Computed values

Compound  Symmetry  Theory  Highest zone-center phonon frequency of the computed cell [cm⁻¹]  Energy of mixing ΔE_mix (reference states: Cu₂ZrS₃ and Cu₂ZrSe₃, both in space group C2/m) [meV atom⁻¹]
Cu4Zr2Se3S3  Cm  DFT-HSE06  374.5  8.407